Simulation summary

The (11-20) face of CoIrSi4 (R-3m, no. 166) (7.7 Å film) was studied in PBE, where its work function equals 4.87 eV.